Q: What does DD-RSH-CAM give for an O-on-Sn antisite (OSn) in inverse perovskite Ca$_{3}$OSn (remark: further charges may be stable)?
A: The transition level above valence band (+1/0) is 0.19 eV and the transition level below conduction band (+1/0) is 0.00 eV.

Q: What does HSE06 give for the F–H complex (F$_{O}$–H$_{i}$) in C-type yttria?
A: The binding energy (positive if they attract) (F_O(+1) + H_i(+1) → F_O–H_i(+2)) is -0.25 eV, the binding energy (positive if they attract) (F_O(+1) + H_i(-1) → F_O–H_i(0)) is 0.42 eV, the binding energy (positive if they attract) (F_O(0) + H_i(-1) → F_O–H_i(-1)) is 0.14 eV and the binding energy (positive if they attract) (F_O(-1) + H_i(-1) → F_O–H_i(-2)) is -0.28 eV.

Q: What does r2SCAN with HSE06 band edges give for a Cl atom occupying an O lattice site (ClO) in bismuth gallium oxide (Bi$_{3}$Ga$_{5}$O$_{12}$) (space group Ia$\bar{3}$d) (in the growth that favours it most) (remark: further charges may be stable)?
A: The formation energy with Fermi level in mid gap is 2.86 eV.

Q: What does r2SCAN with HSE06 band edges give for an Au vacancy (VAu) in auric oxide (space group Fdd2) (in equilibrium with the phases into which the crystal would decompose) (remark: further charges may be stable)?
A: The formation energy with Fermi level in mid gap is 3.36 eV.

Q: What does r2SCAN+rVV10 give for a (111)-oriented surface of michenerite (BiPdTe) (terminated by half a layer of Te, with 3 Bi beneath and, on the other side, terminated by half a layer of Te, with Bi beneath)?
A: The mean surface energy is 0.90 J/m² and the mean tensile surface stress averaged over directions is 1.2 N/m.

Task: estimate the HSE06 result for the vacancy–H complex (V$_{O}$–H$_{i}$) in α-quartz germania (space group P3$_{1}$21) (remark: the host may rearrange around H_i(-1)).
Answer: binding energy (positive if they attract) (v_O(0) + H_i(-1) → v_O–H_i(-1)) 0.48 eV

Q: What does r2SCAN give for a random solid solution of Ru$_{0.5}$Co$_{0.5}$ (space group P6$_{3}$/mmc)?
A: The formation energy is 0.2 eV/atom.

Q: What does r2SCAN give for the (101) surface of Ca2BeSi2O7 (space group P-421m) (ending in O over Ca, 2 O, Si and BeO)?
A: The surface energy is 1.1 J/m2.

Q: What does r2SCAN+rVV10 with HSE06 band edges give for a Te vacancy (VTe) in AsSbSe$_{2}$Te (space group R3m) (in the growth that favours it most) (remark: further charges may be stable)?
A: The formation energy with Fermi level at valence band top (charge +2) is 0.71 eV and the formation energy with Fermi level at valence band top (charge 0) is 1.51 eV.

Task: estimate the HSE06 result for a random alloy of V1.75Fe0.25O3 (space group C2/c).
Answer: theoretical band gap 2.0 eV

Task: estimate the r2SCAN+rVV10 with HSE06 band edges result for Ni on Mg's site in MgCd3Se4 (space group P-43m).
Answer: emission width at 300 K (electron capture at charge +1) 0.29 eV

Task: estimate the HSE06 result for a Cu vacancy (VCu) in CuGaOS (space group P2$_{1}$/c).
Answer: transition level above valence band (0/-1) 0.13 eV and transition level below conduction band (0/-1) 1.21 eV

Task: estimate the HSE06 result for a native O interstitial (O$_{i}$) in magnesium cadmium oxide (Mg$_{2}$CdO$_{3}$) (space group P$\bar{3}$m1).
Answer: transition level above valence band (+1/0) 0.43 eV and transition level below conduction band (+1/0) 3.22 eV

Task: estimate the r2SCAN result for a neutral La vacancy in La2Au4Ga3Al (space group P-4m2) (La-rich).
Answer: formation energy 4.2 eV

Measurements on Pt2Si (I4/mmm) find a work function of 5.6 eV.
Q: What does r2SCAN give for the (0001) surface of Pt2Si (space group P-62m) (ending in Pt3Si over Pt3Si2)?
A: The work function is 5.2 eV.

Q: What does r2SCAN give for a (110)-oriented surface of ZrCu intermetallic (space group Cm) (Cu-terminated, with Zr and Cu beneath and, on the other side, Cu-terminated, with Zr and Zr beneath)?
A: The mean surface energy is 1.70 J/m² and the mean tensile surface stress averaged over directions is 1.2 N/m.